DFT results

Calculations on a Zn atom (neighbours O at 1.90, 1.97 and 2.05 Å; H at 1.65 Å; nearest metal Zn at 2.99 Å; 1.65 Å from the defect) at interstitial H (charge -1; as H on metal; nearest metals Zn at 1.6 Å, Zn at 1.8 Å, Ga at 2.8 Å, Zn at 2.9 Å and Zn at 2.9 Å) in amorphous oxide of Ga and Zn in the atomic ratio 1:1 with LAK ΔSCF on r²SCAN geometries (remark: not checked against measurements; a learned potential made the glass; usually not the lowest form at this charge; without the cell's charged background, about 0.2 eV higher per unit of positive charge) yield a Zn 2p XPS binding energy shift vs. the mean over Zn atoms in the defect-free film of -0.48 eV.